Calculated properties

## Pd6Ge2Sb (space group P-62m), (10-10) surface, 12.3 Å film
optB88-vdW results
N(E) within ~0.2 eV of EF: 0.251 states/eV per atom

## BiSnIn (space group No. 107), (100) face, 9.0 Å thick
SOGGA results
remark: doubtful
N(E) within ~0.2 eV of EF: 0.523 states/eV per atom

## Pd14VMg (space group No. 123)
r2SCAN+D3(BJ) results
N(E) within ~0.4 eV of EF: 1.125 states/eV per atom
spin polarization near the Fermi level: 20.27 %
largest local spin magnetic moment μ_spin: 1.698 μ_B

## LaRuIn (space group P31m)
r²SCAN results
N(E) within ~0.4 eV of EF: 0.716 states/eV per atom